Calculated properties

According to DFT (PBEsol), Ag$_2$Cu$_3$Al$_5$ [Cm] (-0.8% biaxial strain in the (100) plane) has an electronic density of states near the Fermi level (within about 0.2 eV) of 0.228 states/eV per atom, an elastic strain energy of 1.238 meV/atom and an average in-plane normal stress (+ tensile, − compressive) of -1.699 GPa. According to PET-OMAD-S (machine-learned potential), 36H-SiC (+4.5% uniaxial strain along [0001], other dimensions held) has an elastic strain energy of 31.74 meV/atom and an axial stress under uniaxial loading (tensile positive) of 21.02 GPa. At the PET-OMat-S (machine-learned potential) level, SrCu [R-3m] (+1.5% biaxial strain in the (0001) plane) shows a V/N of 31.6 Å^3/atom. At the optB88-vdW level, LuLiSn2 [P4/nmm] (remark: doubtful: it includes the strain energy of another functional's geometry) shows a ΔH$_f$ of -0.42 eV/atom. According to DFT (r2SCAN), SrPdCl$_6$ [R-3] has a ΔH$_f$ of -1.34 eV/atom. At the DFT (r2SCAN) level, TiVF$_6$ [I4/mmm] (on the lattice of ZrVF6) shows a maximum spin magnetic moment on a single atom of 2.557 μ_B. At the DFT-LDA level, V$_3$CuN [Pm-3m] shows a ΔH$_f$ of -0.62 eV/atom. At the hybrid DFT (HSE06) level, Ca$_2$Rh [Pnma] shows a V/N of 25.5 Å^3/atom. At the DFT (r2SCAN) level, Hf2GaAl3 [R-3m] shows an elastic stiffness constant C$_{44}$ of 105.1 GPa, a ν (Hill average) of 0.184, a speed of sound (longitudinal, polycrystalline) of 5.635 km/s, a polycrystalline transverse sound velocity of 3.506 km/s and a Debye temperature derived from elastic moduli of 448.5 K. At the DFT (PBEsol) level, Sb3GaS4Te2 [Cm] shows a V/N of 31.2 Å^3/atom. According to DFT (r2SCAN), V$_{12}$Sn$_2$SiGe [Fm-3] (on the lattice of V12Mo2SiGe) has a mean nearest-neighbour distance of 2.363 Å and an average Sn-site bond length (12 nearest neighbors) of 2.694 Å. At the DFT (PBEsol) level, HgMg$_2$Te$_3$ [Imm2] shows a m$_e$* of 0.12 mₑ. According to hybrid DFT (HSE06), Sr3MgO4 [Pm-3m] has a ΔH$_f$ of -2.57 eV/atom. According to DFT-LDA, WN [P6$_3$mc] has a calculated band gap E$_g$ of 0.00 eV. According to DFT (r2SCAN), ScCu$_3$O$_6$ [Cmmm] (-1.5% uniaxial strain along [010], other dimensions held) has an electronic density of states near the Fermi level (within about 0.2 eV) of 0.649 states/eV per atom, an elastic strain energy of 2.771 meV/atom and an axial stress under uniaxial loading (tensile positive) of -5.361 GPa. According to AM05, TiFe3Al2 [P4/mmm] (-3.6% biaxial strain in the (001) plane) has an electronic density of states near the Fermi level (within about 0.2 eV) of 0.937 states/eV per atom, a spin polarisation in the vicinity of the Fermi level of -50.80 % and a maximum spin magnetic moment on a single atom of 0.921 μ_B. According to SOGGA, Fe3Ni [Immm] (at 8 GPa) has a V/N of 10.6 Å^3/atom. According to DFT (PBEsol), Cs$_2$ReF$_6$ [P-3m1] (-0.75% biaxial strain in the (0001) plane) has a calculated band gap E$_g$ of 1.61 eV. At the MACE-MPA-0 (machine-learned potential) level, K$_2$BaIrO$_5$ [Immm] shows a lowest zone-center optical phonon frequency (negative if imaginary) of 56.08 cm-1. According to AM05, Hf$_3$Al [Pm-3n] has a ν (Hill average) of 0.278, a speed of sound (longitudinal, polycrystalline) of 4.117 km/s, a polycrystalline transverse sound velocity of 2.282 km/s and a Debye temperature derived from elastic moduli of 279.1 K. According to r²SCAN+D3(BJ), V$_2$Se$_5$ [Pmmn] has a m$_e$* of 0.94 mₑ. At the MACE-MPA-0 (machine-learned potential) level, LaBiGeN$_2$O$_2$ [P3m1] shows a G$_{VRH}$ of 21.89 GPa, an aggregate Young's modulus Y (VRH) of 61.04 GPa, an elastic stiffness constant C$_{11}$ of 124.5 GPa, an elastic stiffness constant C$_{12}$ of 67.96 GPa, an elastic stiffness constant C$_{13}$ of 72.97 GPa and an elastic stiffness constant C$_{33}$ of 218.4 GPa. At the r²SCAN+D4 level, Ba$_2$AuP [R3m] shows a V/N of 36.3 Å^3/atom. At the DFT-LDA level, PuTl$_3$ [Pm-3m] (+3% biaxial strain in the (111) plane) shows a magnetic moment per atom of 0.00 μB per atom. According to MACE-MPA-0 (machine-learned potential), PdRuF6 [P312] has a lowest zone-center optical phonon frequency (negative if imaginary) of 101.5 cm-1. At the DFT (PBEsol) level, Hf$_3$GaC [Pm-3m] shows a lowest zone-center optical phonon frequency (negative if imaginary) of 112.7 cm-1. According to hybrid DFT (HSE06), Pd4InSn2Sb [Pmm2] (on the lattice of Ni4InSn2Sb) has a calculated band gap E$_g$ of 0.00 eV. According to DFT (r2SCAN), In$_7$P$_5$As$_2$ [I-4m2] (+3% biaxial strain in the (100) plane) has a c lattice constant of 42.95 Å, a density of 4.761 g/cc, a mean nearest-neighbour distance of 2.599 Å, a distance from phosphorus to the closest atom in its first coordination shell of 2.583 Å, a longest P bond length in the first coordination shell of 2.623 Å and a lattice strain Δd/d$_0$ of the (100) planes of -1.776 %. According to DFT (r2SCAN), NiPtGe$_2$ [P2$_1$/m] has a density of 11.35 g/cc, a mean nearest-neighbour distance of 2.455 Å, a unit-cell parameter a of 4.943 Å, a length of lattice vector b of 3.451 Å, a c lattice constant of 6.846 Å and an angle between the a and c axes of the conventional cell of 90.31 °. According to DFT-LDA, Pt$_5$Cu$_3$ [Cmmm] (remark: doubtful: it includes the strain energy of another functional's geometry) has a ΔH$_f$ of -0.09 eV/atom. At the DFT (PBEsol) level, Cs₂AgInCl₆ double perovskite (remark: doubtful) shows a mean high-frequency relative permittivity of 3.985 and an orientationally averaged refractive index in the long-wavelength limit of 1.996. At the r²SCAN+D3(BJ) level, C24H12Cl6 [P-1] (remark: doubtful: the cell isn't fully relaxed) shows a directionally averaged hole effective mass (harmonic mean) of 3.872 mₑ.